First-principles data

| compound | space group | system | theory | remark | substitution energy E_sub [eV] |
|---|---|---|---|---|---|
| LaAu6Si2 | P4/mmm | In-for-Si substitution (In_Si), substitution level 1/8 | vdW-DF-C09 | doubtful: it includes the strain energy of another functional's geometry | 1.0 |
| RuIr | Cm | Au-for-Ru substitution (Au_Ru) (site 5 of 5), substitution level 1/15 | HSE06 | doubtful: it includes the strain energy of another functional's geometry | 1.7 |
| PdAgTl2Cl6 | I4/m | In-for-Tl substitution (In_Tl), substitution level 1/6 | PET-OMat-S (machine-learned potential) | - | 0.5 |
| indium monoantimonide-IV | Cmcm | Zr-for-In substitution (Zr_In) (site 2 of 2), substitution level 1/12 | r2SCAN | doubtful: it includes the strain energy of another functional's geometry | -0.6 |